Calculated properties

Task: estimate the VASP (HSE06) result for the 3C-SiC NV⁻ colour centre with C+C in side positions, Sn in a back position and strain components of (+2, +2, 0)%.
Answer: fine-structure parameter D 330.7 MHz, rhombic zero-field splitting 1280 MHz and isotropic ¹³C HFCC at C1 64.9 MHz

Task: estimate the VASP (PBE) result for 3C-SiC:NV⁻ with one back C at an applied strain of (−1.7, −0.3, 0)%.
Answer: fine-structure parameter D 2179 MHz, rhombic zero-field splitting 410 MHz, isotropic ¹³C HFCC at C1 46.6 MHz and anisotropic HFCC b of ¹³C at C1 28.2 MHz